Y5ScN6 (C2/m, #12), electrons as charge carriers; HSE06 with spin–orbit coupling; thermoelectric power (TEP) at 900 K with doping of 1e+18 per cubic centimetre: -576 μV K⁻¹; thermoelectric power (TEP) at 900 K with doping of 1e+19 per cubic centimetre: -391 μV K⁻¹; thermoelectric power (TEP) at 900 K with doping of 1e+20 per cubic centimetre: -202 μV K⁻¹; thermoelectric power (TEP) at 900 K with doping of 1e+21 per cubic centimetre: -63 μV K⁻¹
PdPt3Se8 (R-3m), electrons; HSE06 with spin–orbit coupling; thermoelectric power (TEP) at 900 K with doping of 1e+18 per cubic centimetre: -61 μV K⁻¹; thermoelectric power (TEP) at 900 K with doping of 1e+19 per cubic centimetre: -70 μV K⁻¹; thermoelectric power (TEP) at 900 K with doping of 1e+20 per cubic centimetre: -124 μV K⁻¹; thermoelectric power (TEP) at 900 K with doping of 1e+21 per cubic centimetre: -72 μV K⁻¹
Ca11Al14O32 (C2, #5), electrons as charge carriers; HSE06 with spin–orbit coupling; thermoelectric power (TEP) at 900 K with doping of 1e+18 per cubic centimetre: -557 μV K⁻¹; thermoelectric power (TEP) at 900 K with doping of 1e+19 per cubic centimetre: -360 μV K⁻¹; thermoelectric power (TEP) at 900 K with doping of 1e+20 per cubic centimetre: -175 μV K⁻¹
AgInTeS4 (Imma, #74), holes in the valence band; r2SCAN with spin–orbit coupling (remark: The undoped crystal's own electrons and holes change the coefficient by 10 μV/K or more up to 10¹⁸ per cm³ at 600 K and up to 10¹⁹ at 900 K, and the second set's often at heavier doping and lower temperature too. Those values, of which some even have their sign reversed, hang on the gap, and on giving electrons and holes the same relaxation time. r2SCAN usually makes a gap too narrow. HSE06 gives these bands a gap of 1.16 eV); thermoelectric power (TEP) at 900 K with doping of 1e+18 per cubic centimetre: -248 μV K⁻¹; thermoelectric power (TEP) at 900 K with doping of 1e+19 per cubic centimetre: 414 μV K⁻¹; thermoelectric power (TEP) at 900 K with doping of 1e+20 per cubic centimetre: 394 μV K⁻¹; thermoelectric power (TEP) at 900 K with doping of 1e+21 per cubic centimetre: 197 μV K⁻¹
BaBiO(AsO4) (P-1), electrons; HSE06 with spin–orbit coupling; thermoelectric power (TEP) at 900 K with doping of 1e+18 per cubic centimetre: -725 μV K⁻¹; thermoelectric power (TEP) at 900 K with doping of 1e+19 per cubic centimetre: -526 μV K⁻¹; thermoelectric power (TEP) at 900 K with doping of 1e+20 per cubic centimetre: -329 μV K⁻¹; thermoelectric power (TEP) at 900 K with doping of 1e+21 per cubic centimetre: -137 μV K⁻¹
Mg2HgS3 (Fdd2, #43), electrons as charge carriers; HSE06 with spin–orbit coupling; thermoelectric power (TEP) at 900 K with doping of 1e+18 per cubic centimetre: -466 μV K⁻¹; thermoelectric power (TEP) at 900 K with doping of 1e+19 per cubic centimetre: -272 μV K⁻¹; thermoelectric power (TEP) at 900 K with doping of 1e+20 per cubic centimetre: -108 μV K⁻¹
potassium metaborate (R-3c, #167), electrons as charge carriers; HSE06 with spin–orbit coupling; thermoelectric power (TEP) at 900 K with doping of 1e+18 per cubic centimetre: -567 μV K⁻¹; thermoelectric power (TEP) at 900 K with doping of 1e+19 per cubic centimetre: -370 μV K⁻¹; thermoelectric power (TEP) at 900 K with doping of 1e+20 per cubic centimetre: -183 μV K⁻¹
CaP2N4 (Cc, #9), holes in the valence band; r2SCAN with spin–orbit coupling; thermoelectric power (TEP) at 900 K with doping of 1e+18 per cubic centimetre: 745 μV K⁻¹; thermoelectric power (TEP) at 900 K with doping of 1e+19 per cubic centimetre: 546 μV K⁻¹; thermoelectric power (TEP) at 900 K with doping of 1e+20 per cubic centimetre: 348 μV K⁻¹; thermoelectric power (TEP) at 900 K with doping of 1e+21 per cubic centimetre: 151 μV K⁻¹
TiFe (Pm-3m), holes; HSE06 with spin–orbit coupling; thermoelectric power (TEP) at 900 K with doping of 1e+18 per cubic centimetre: 10 μV K⁻¹; thermoelectric power (TEP) at 900 K with doping of 1e+19 per cubic centimetre: 10 μV K⁻¹; thermoelectric power (TEP) at 900 K with doping of 1e+20 per cubic centimetre: 10 μV K⁻¹; thermoelectric power (TEP) at 900 K with doping of 1e+21 per cubic centimetre: 15 μV K⁻¹
barium perchlorate (Fddd, #70), holes in the valence band; HSE06 with spin–orbit coupling (remark: The holes are so heavy that they may hop rather than move in bands, which the calculation assumes); thermoelectric power (TEP) at 900 K with doping of 1e+18 per cubic centimetre: 870 μV K⁻¹; thermoelectric power (TEP) at 900 K with doping of 1e+19 per cubic centimetre: 672 μV K⁻¹; thermoelectric power (TEP) at 900 K with doping of 1e+20 per cubic centimetre: 473 μV K⁻¹; thermoelectric power (TEP) at 900 K with doping of 1e+21 per cubic centimetre: 274 μV K⁻¹
Sr5Sb3F (I4/mcm, #140), holes in the valence band; r2SCAN with spin–orbit coupling (remark: The undoped crystal's own electrons and holes change the coefficient by 10 μV/K or more up to 10¹⁸ per cm³ at 900 K, and the second set's often at heavier doping and lower temperature too. Those values hang on the gap, and on giving electrons and holes the same relaxation time. r2SCAN usually makes a gap too narrow. HSE06 gives these bands a gap of 0.99 eV); thermoelectric power (TEP) at 900 K with doping of 1e+18 per cubic centimetre: 380 μV K⁻¹; thermoelectric power (TEP) at 900 K with doping of 1e+19 per cubic centimetre: 361 μV K⁻¹; thermoelectric power (TEP) at 900 K with doping of 1e+20 per cubic centimetre: 188 μV K⁻¹; thermoelectric power (TEP) at 900 K with doping of 1e+21 per cubic centimetre: 65 μV K⁻¹
Ca3GaN3 (P63/m, #176), holes in the valence band; r2SCAN with spin–orbit coupling (remark: The undoped crystal's own electrons and holes change the coefficient by 10 μV/K or more up to 10¹⁸ per cm³ at 900 K, and the second set's often at heavier doping and lower temperature too. Those values hang on the gap, and on giving electrons and holes the same relaxation time. r2SCAN usually makes a gap too narrow. HSE06 gives these bands a gap of 1.86 eV); thermoelectric power (TEP) at 900 K with doping of 1e+18 per cubic centimetre: 763 μV K⁻¹; thermoelectric power (TEP) at 900 K with doping of 1e+19 per cubic centimetre: 589 μV K⁻¹; thermoelectric power (TEP) at 900 K with doping of 1e+20 per cubic centimetre: 391 μV K⁻¹; thermoelectric power (TEP) at 900 K with doping of 1e+21 per cubic centimetre: 198 μV K⁻¹
cubic perovskite barium zirconate, electrons as charge carriers; r2SCAN with spin–orbit coupling; thermoelectric power (TEP) at 900 K with doping of 1e+18 per cubic centimetre: -697 μV K⁻¹; thermoelectric power (TEP) at 900 K with doping of 1e+19 per cubic centimetre: -499 μV K⁻¹; thermoelectric power (TEP) at 900 K with doping of 1e+20 per cubic centimetre: -305 μV K⁻¹; thermoelectric power (TEP) at 900 K with doping of 1e+21 per cubic centimetre: -136 μV K⁻¹
strontium hydride bromide (P4/nmm, #129), holes in the valence band; HSE06 with spin–orbit coupling; thermoelectric power (TEP) at 900 K with doping of 1e+18 per cubic centimetre: 738 μV K⁻¹; thermoelectric power (TEP) at 900 K with doping of 1e+19 per cubic centimetre: 541 μV K⁻¹; thermoelectric power (TEP) at 900 K with doping of 1e+20 per cubic centimetre: 349 μV K⁻¹; thermoelectric power (TEP) at 900 K with doping of 1e+21 per cubic centimetre: 189 μV K⁻¹
delafossite AgRhO2, holes in the valence band; r2SCAN with spin–orbit coupling (remark: The undoped crystal's own electrons and holes change the coefficient by 10 μV/K or more up to 10¹⁸ per cm³ at 600 K and up to 10¹⁹ at 900 K, and the second set's often at heavier doping and lower temperature too. Those values, of which some even have their sign reversed, hang on the gap, and on giving electrons and holes the same relaxation time. r2SCAN usually makes a gap too narrow. HSE06 gives these bands a gap of 2.12 eV); thermoelectric power (TEP) at 900 K with doping of 1e+18 per cubic centimetre: -306 μV K⁻¹; thermoelectric power (TEP) at 900 K with doping of 1e+19 per cubic centimetre: 220 μV K⁻¹; thermoelectric power (TEP) at 900 K with doping of 1e+20 per cubic centimetre: 459 μV K⁻¹; thermoelectric power (TEP) at 900 K with doping of 1e+21 per cubic centimetre: 270 μV K⁻¹
MoSeS (P-6m2), electrons; HSE06 with spin–orbit coupling; thermoelectric power (TEP) at 900 K with doping of 1e+18 per cubic centimetre: -494 μV K⁻¹; thermoelectric power (TEP) at 900 K with doping of 1e+19 per cubic centimetre: -420 μV K⁻¹; thermoelectric power (TEP) at 900 K with doping of 1e+20 per cubic centimetre: -225 μV K⁻¹; thermoelectric power (TEP) at 900 K with doping of 1e+21 per cubic centimetre: -71 μV K⁻¹